First-principles data

According to DFT (r2SCAN), Mo1 Pd7 in #187 has a calculated density of 11.73 g/cc, an average distance from each atom to its closest neighbor of 2.735 Å, an a-axis lattice constant of 5.536 Å, a unit-cell edge length c of 4.486 Å and an average of the 12 shortest interatomic distances from the Pd site of 2.762 Å.
At the HSE06+D3 level, Hf4 S1 Se9 Sn1 in #8 shows a calculated density of 6.811 g/cc, an average distance from each atom to its closest neighbor of 2.635 Å, an a-axis lattice constant of 32.43 Å, a unit cell dimension b of 3.739 Å, a unit-cell edge length c of 6.337 Å and a lattice angle β of the conventional cell of 90.70 degrees.
At the hybrid DFT (HSE06) level, Ca2 Cu2 La1 Se6 Y1 in #6 shows a calculated density of 5.012 g/cc, an average distance from each atom to its closest neighbor of 2.720 Å, an a-axis lattice constant of 8.442 Å, a unit cell dimension b of 4.051 Å, a unit-cell edge length c of 8.981 Å and a lattice angle β of the conventional cell of 101.3 degrees.
At the DFT (r2SCAN) level, Bi2 Cd2 O7 in #12 shows a calculated density of 6.846 g/cc, an average distance from each atom to its closest neighbor of 2.057 Å, an a-axis lattice constant of 7.099 Å, a unit cell dimension b of 9.451 Å, a unit-cell edge length c of 5.514 Å and a lattice angle β of the conventional cell of 98.17 degrees.
According to DFT (PBEsol), O1 Sb2 Yb4 in #139 has a calculated density of 9.527 g/cc, an average distance from each atom to its closest neighbor of 2.608 Å, an a-axis lattice constant of 4.581 Å, a unit-cell edge length c of 15.81 Å and a mean radius of the first coordination shell around the ytterbium site of 2.373 Å.
According to DFT (r2SCAN), Fe1 Pd1 Se4 in #2 has a calculated density of 7.352 g/cc, an average distance from each atom to its closest neighbor of 2.417 Å, an a-axis lattice constant of 8.440 Å, a unit cell dimension b of 8.475 Å and a unit-cell edge length c of 8.487 Å.
At the DFT (r2SCAN) level, As2 Ga3 P1 in #164 shows a calculated density of 5.940 g/cc, an average distance from each atom to its closest neighbor of 2.599 Å, an a-axis lattice constant of 3.692 Å, a unit-cell edge length c of 9.235 Å and an average of the 6 shortest interatomic distances from the Ga site of 2.630 Å.
According to DFT (r2SCAN), wurtzstannite Cu2ZnSnSe4 has a calculated density of 5.626 g/cc, an average distance from each atom to its closest neighbor of 2.433 Å, an a-axis lattice constant of 8.018 Å, a unit cell dimension b of 6.960 Å, a unit-cell edge length c of 6.633 Å and an average of the 4 shortest interatomic distances from the Sn site of 2.582 Å. Experiment gives Cu2ZnSnSe4 (tetragonal, I-4) a density of 5.689 g/cm³.